Simulation summary

[r2SCAN + spin-orbit coupling] Ba2Cu2HfS5 (space group C2/m), holes (remark: The undoped crystal's own electrons and holes change the coefficient by 10 μV/K or more up to 10¹⁹ per cm³ at 600 K and up to 10²⁰ at 900 K, and the second set's often at heavier doping and lower temperature too. Those values, of which some even have their sign reversed, hang on the gap, and on giving electrons and holes the same relaxation time. r2SCAN usually makes a gap too narrow. HSE06 gives these bands a gap of 1.07 eV): absolute Seebeck coefficient S(T = 900 K) at doping level N = 1e+18 cm⁻³ = -96 μV K⁻¹, absolute Seebeck coefficient S(T = 900 K) at doping level N = 1e+19 cm⁻³ = 52 μV K⁻¹, absolute Seebeck coefficient S(T = 900 K) at doping level N = 1e+20 cm⁻³ = 276 μV K⁻¹, absolute Seebeck coefficient S(T = 900 K) at doping level N = 1e+21 cm⁻³ = 142 μV K⁻¹
[HSE06 hybrid DFT] SmAlGe (space group I4_1md, no. 109), conduction electrons: absolute Seebeck coefficient S(T = 900 K) at doping level N = 1e+18 cm⁻³ = 8 μV K⁻¹, absolute Seebeck coefficient S(T = 900 K) at doping level N = 1e+19 cm⁻³ = 6 μV K⁻¹, absolute Seebeck coefficient S(T = 900 K) at doping level N = 1e+20 cm⁻³ = -22 μV K⁻¹, absolute Seebeck coefficient S(T = 900 K) at doping level N = 1e+21 cm⁻³ = -105 μV K⁻¹
[HSE06 + spin-orbit coupling] Bi(HSeO3)(SeO3) (space group Cmc2_1, no. 36), conduction electrons: absolute Seebeck coefficient S(T = 900 K) at doping level N = 1e+18 cm⁻³ = -684 μV K⁻¹, absolute Seebeck coefficient S(T = 900 K) at doping level N = 1e+19 cm⁻³ = -486 μV K⁻¹, absolute Seebeck coefficient S(T = 900 K) at doping level N = 1e+20 cm⁻³ = -291 μV K⁻¹, absolute Seebeck coefficient S(T = 900 K) at doping level N = 1e+21 cm⁻³ = -114 μV K⁻¹
[r2SCAN + spin-orbit coupling] Ba2GeO2S2 (space group P2_1/m, no. 11), conduction electrons: absolute Seebeck coefficient S(T = 900 K) at doping level N = 1e+18 cm⁻³ = -604 μV K⁻¹, absolute Seebeck coefficient S(T = 900 K) at doping level N = 1e+19 cm⁻³ = -407 μV K⁻¹, absolute Seebeck coefficient S(T = 900 K) at doping level N = 1e+20 cm⁻³ = -220 μV K⁻¹, absolute Seebeck coefficient S(T = 900 K) at doping level N = 1e+21 cm⁻³ = -93 μV K⁻¹
[HSE06 + spin-orbit coupling] Ca3Ti2O7 (space group I4/mmm), electrons: absolute Seebeck coefficient S(T = 900 K) at doping level N = 1e+18 cm⁻³ = -642 μV K⁻¹, absolute Seebeck coefficient S(T = 900 K) at doping level N = 1e+19 cm⁻³ = -444 μV K⁻¹, absolute Seebeck coefficient S(T = 900 K) at doping level N = 1e+20 cm⁻³ = -249 μV K⁻¹, absolute Seebeck coefficient S(T = 900 K) at doping level N = 1e+21 cm⁻³ = -76 μV K⁻¹
[r2SCAN + spin-orbit coupling] barium yttrium oxide (BaY2O4) (space group Cmcm, no. 63), p-type transport: absolute Seebeck coefficient S(T = 900 K) at doping level N = 1e+18 cm⁻³ = 857 μV K⁻¹, absolute Seebeck coefficient S(T = 900 K) at doping level N = 1e+19 cm⁻³ = 659 μV K⁻¹, absolute Seebeck coefficient S(T = 900 K) at doping level N = 1e+20 cm⁻³ = 461 μV K⁻¹, absolute Seebeck coefficient S(T = 900 K) at doping level N = 1e+21 cm⁻³ = 262 μV K⁻¹
[r2SCAN + spin-orbit coupling] ScF3 (space group Pm-3m), holes: absolute Seebeck coefficient S(T = 900 K) at doping level N = 1e+18 cm⁻³ = 914 μV K⁻¹, absolute Seebeck coefficient S(T = 900 K) at doping level N = 1e+19 cm⁻³ = 716 μV K⁻¹, absolute Seebeck coefficient S(T = 900 K) at doping level N = 1e+20 cm⁻³ = 517 μV K⁻¹, absolute Seebeck coefficient S(T = 900 K) at doping level N = 1e+21 cm⁻³ = 319 μV K⁻¹
[HSE06 + spin-orbit coupling] LaAlWO6 (space group P312, no. 149), conduction electrons: absolute Seebeck coefficient S(T = 900 K) at doping level N = 1e+18 cm⁻³ = -684 μV K⁻¹, absolute Seebeck coefficient S(T = 900 K) at doping level N = 1e+19 cm⁻³ = -486 μV K⁻¹, absolute Seebeck coefficient S(T = 900 K) at doping level N = 1e+20 cm⁻³ = -291 μV K⁻¹, absolute Seebeck coefficient S(T = 900 K) at doping level N = 1e+21 cm⁻³ = -121 μV K⁻¹
[HSE06 + spin-orbit coupling] BaSrMgBi2 (space group Cmc2_1, no. 36), conduction electrons: absolute Seebeck coefficient S(T = 900 K) at doping level N = 1e+18 cm⁻³ = -75 μV K⁻¹, absolute Seebeck coefficient S(T = 900 K) at doping level N = 1e+19 cm⁻³ = -243 μV K⁻¹, absolute Seebeck coefficient S(T = 900 K) at doping level N = 1e+20 cm⁻³ = -148 μV K⁻¹
[r2SCAN + spin-orbit coupling] Sr2IrTaO6 (space group C2/m, no. 12), p-type transport: absolute Seebeck coefficient S(T = 900 K) at doping level N = 1e+18 cm⁻³ = 838 μV K⁻¹, absolute Seebeck coefficient S(T = 900 K) at doping level N = 1e+19 cm⁻³ = 641 μV K⁻¹, absolute Seebeck coefficient S(T = 900 K) at doping level N = 1e+20 cm⁻³ = 442 μV K⁻¹, absolute Seebeck coefficient S(T = 900 K) at doping level N = 1e+21 cm⁻³ = 244 μV K⁻¹
[r2SCAN + spin-orbit coupling] Ni3InN (space group Pm-3m, no. 221), conduction electrons (remark: The undoped crystal's own electrons and holes change the coefficient by 10 μV/K or more up to 10²¹ per cm³ at 300 K, up to 10²¹ at 600 K and up to 10²¹ at 900 K, and the second set's often at heavier doping and lower temperature too. Those values, of which some even have their sign reversed, hang on the overlap, and on giving electrons and holes the same relaxation time. r2SCAN can close a real gap. HSE06 gives these bands no gap): absolute Seebeck coefficient S(T = 900 K) at doping level N = 1e+18 cm⁻³ = 12 μV K⁻¹, absolute Seebeck coefficient S(T = 900 K) at doping level N = 1e+19 cm⁻³ = 12 μV K⁻¹, absolute Seebeck coefficient S(T = 900 K) at doping level N = 1e+20 cm⁻³ = 11 μV K⁻¹, absolute Seebeck coefficient S(T = 900 K) at doping level N = 1e+21 cm⁻³ = 7 μV K⁻¹
[r2SCAN + spin-orbit coupling] Pb2ZrTiO6 (space group P4mm), electrons: absolute Seebeck coefficient S(T = 900 K) at doping level N = 1e+18 cm⁻³ = -694 μV K⁻¹, absolute Seebeck coefficient S(T = 900 K) at doping level N = 1e+19 cm⁻³ = -497 μV K⁻¹, absolute Seebeck coefficient S(T = 900 K) at doping level N = 1e+20 cm⁻³ = -309 μV K⁻¹, absolute Seebeck coefficient S(T = 900 K) at doping level N = 1e+21 cm⁻³ = -143 μV K⁻¹
[r2SCAN + spin-orbit coupling] Bi6HfO8(PO4)2 (space group C2, no. 5), conduction electrons: absolute Seebeck coefficient S(T = 900 K) at doping level N = 1e+18 cm⁻³ = -636 μV K⁻¹, absolute Seebeck coefficient S(T = 900 K) at doping level N = 1e+19 cm⁻³ = -438 μV K⁻¹, absolute Seebeck coefficient S(T = 900 K) at doping level N = 1e+20 cm⁻³ = -241 μV K⁻¹, absolute Seebeck coefficient S(T = 900 K) at doping level N = 1e+21 cm⁻³ = -63 μV K⁻¹
[HSE06 + spin-orbit coupling] Li8SiO6 (space group P63cm), electrons: absolute Seebeck coefficient S(T = 900 K) at doping level N = 1e+18 cm⁻³ = -581 μV K⁻¹, absolute Seebeck coefficient S(T = 900 K) at doping level N = 1e+19 cm⁻³ = -384 μV K⁻¹, absolute Seebeck coefficient S(T = 900 K) at doping level N = 1e+20 cm⁻³ = -196 μV K⁻¹, absolute Seebeck coefficient S(T = 900 K) at doping level N = 1e+21 cm⁻³ = -57 μV K⁻¹
[r2SCAN + spin-orbit coupling] Mg2AuGaSe4 (space group I-42m, no. 121), conduction electrons: absolute Seebeck coefficient S(T = 900 K) at doping level N = 1e+18 cm⁻³ = -400 μV K⁻¹, absolute Seebeck coefficient S(T = 900 K) at doping level N = 1e+19 cm⁻³ = -212 μV K⁻¹, absolute Seebeck coefficient S(T = 900 K) at doping level N = 1e+20 cm⁻³ = -77 μV K⁻¹
[HSE06 + spin-orbit coupling] Rb2H7P3O9 (space group P-1, no. 2), conduction electrons: absolute Seebeck coefficient S(T = 900 K) at doping level N = 1e+18 cm⁻³ = -695 μV K⁻¹, absolute Seebeck coefficient S(T = 900 K) at doping level N = 1e+19 cm⁻³ = -496 μV K⁻¹, absolute Seebeck coefficient S(T = 900 K) at doping level N = 1e+20 cm⁻³ = -298 μV K⁻¹, absolute Seebeck coefficient S(T = 900 K) at doping level N = 1e+21 cm⁻³ = -102 μV K⁻¹
[r2SCAN + spin-orbit coupling] CsSb2F7 (space group C2/c, no. 15), conduction electrons: absolute Seebeck coefficient S(T = 900 K) at doping level N = 1e+18 cm⁻³ = -688 μV K⁻¹, absolute Seebeck coefficient S(T = 900 K) at doping level N = 1e+19 cm⁻³ = -490 μV K⁻¹, absolute Seebeck coefficient S(T = 900 K) at doping level N = 1e+20 cm⁻³ = -292 μV K⁻¹, absolute Seebeck coefficient S(T = 900 K) at doping level N = 1e+21 cm⁻³ = -103 μV K⁻¹
[r2SCAN + spin-orbit coupling] AuTe2Cl (space group Cmcm), electrons (remark: The undoped crystal's own electrons and holes change the coefficient by 10 μV/K or more up to 10²⁰ per cm³ at 300 K, up to 10²¹ at 600 K and up to 10²¹ at 900 K, and the second set's often at heavier doping and lower temperature too. Those values hang on the overlap, and on giving electrons and holes the same relaxation time. r2SCAN can close a real gap. HSE06 gives these bands no gap): absolute Seebeck coefficient S(T = 900 K) at doping level N = 1e+18 cm⁻³ = -9 μV K⁻¹, absolute Seebeck coefficient S(T = 900 K) at doping level N = 1e+19 cm⁻³ = -11 μV K⁻¹, absolute Seebeck coefficient S(T = 900 K) at doping level N = 1e+20 cm⁻³ = -28 μV K⁻¹, absolute Seebeck coefficient S(T = 900 K) at doping level N = 1e+21 cm⁻³ = -102 μV K⁻¹
[HSE06 + spin-orbit coupling] GaSiTe (space group R-3m), holes: absolute Seebeck coefficient S(T = 900 K) at doping level N = 1e+18 cm⁻³ = 504 μV K⁻¹, absolute Seebeck coefficient S(T = 900 K) at doping level N = 1e+19 cm⁻³ = 315 μV K⁻¹, absolute Seebeck coefficient S(T = 900 K) at doping level N = 1e+20 cm⁻³ = 142 μV K⁻¹
[r2SCAN + spin-orbit coupling] wurtzite MgTe (space group P63mc), electrons: absolute Seebeck coefficient S(T = 900 K) at doping level N = 1e+18 cm⁻³ = -530 μV K⁻¹, absolute Seebeck coefficient S(T = 900 K) at doping level N = 1e+19 cm⁻³ = -346 μV K⁻¹, absolute Seebeck coefficient S(T = 900 K) at doping level N = 1e+20 cm⁻³ = -227 μV K⁻¹, absolute Seebeck coefficient S(T = 900 K) at doping level N = 1e+21 cm⁻³ = -136 μV K⁻¹
[r2SCAN + spin-orbit coupling] YBiO4 (space group I41/a), holes (remark: The undoped crystal's own electrons and holes change the coefficient by 10 μV/K or more up to 10¹⁸ per cm³ at 900 K, and the second set's often at heavier doping and lower temperature too. Those values hang on the gap, and on giving electrons and holes the same relaxation time. r2SCAN usually makes a gap too narrow. HSE06 gives these bands a gap of 2.52 eV): absolute Seebeck coefficient S(T = 900 K) at doping level N = 1e+18 cm⁻³ = 860 μV K⁻¹, absolute Seebeck coefficient S(T = 900 K) at doping level N = 1e+19 cm⁻³ = 698 μV K⁻¹, absolute Seebeck coefficient S(T = 900 K) at doping level N = 1e+20 cm⁻³ = 500 μV K⁻¹, absolute Seebeck coefficient S(T = 900 K) at doping level N = 1e+21 cm⁻³ = 300 μV K⁻¹
[r2SCAN + spin-orbit coupling] Cs2NaBiCl6 (space group Fm-3m), electrons: absolute Seebeck coefficient S(T = 900 K) at doping level N = 1e+18 cm⁻³ = -719 μV K⁻¹, absolute Seebeck coefficient S(T = 900 K) at doping level N = 1e+19 cm⁻³ = -520 μV K⁻¹, absolute Seebeck coefficient S(T = 900 K) at doping level N = 1e+20 cm⁻³ = -323 μV K⁻¹, absolute Seebeck coefficient S(T = 900 K) at doping level N = 1e+21 cm⁻³ = -124 μV K⁻¹
[HSE06 + spin-orbit coupling] Li5TaO5 (space group C2/c), holes: absolute Seebeck coefficient S(T = 900 K) at doping level N = 1e+18 cm⁻³ = 859 μV K⁻¹, absolute Seebeck coefficient S(T = 900 K) at doping level N = 1e+19 cm⁻³ = 661 μV K⁻¹, absolute Seebeck coefficient S(T = 900 K) at doping level N = 1e+20 cm⁻³ = 462 μV K⁻¹, absolute Seebeck coefficient S(T = 900 K) at doping level N = 1e+21 cm⁻³ = 264 μV K⁻¹
[r2SCAN + spin-orbit coupling] barium zinc tantalate (Ba3ZnTa2O9) (space group P-3m1, no. 164), p-type transport: absolute Seebeck coefficient S(T = 900 K) at doping level N = 1e+18 cm⁻³ = 876 μV K⁻¹, absolute Seebeck coefficient S(T = 900 K) at doping level N = 1e+19 cm⁻³ = 678 μV K⁻¹, absolute Seebeck coefficient S(T = 900 K) at doping level N = 1e+20 cm⁻³ = 479 μV K⁻¹, absolute Seebeck coefficient S(T = 900 K) at doping level N = 1e+21 cm⁻³ = 280 μV K⁻¹